First-principles data

V2O5 (vanadium(V) oxide) in Cc
functional: r²SCAN+D4
bulk modulus K: 38 GPa
observed: V2O5 (Pmmn): bulk modulus = 50 GPa

Rb2LiCu5Se6 in P-4m2
functional: r2SCAN
net magnetic moment μ: 0.00 μ_B/atom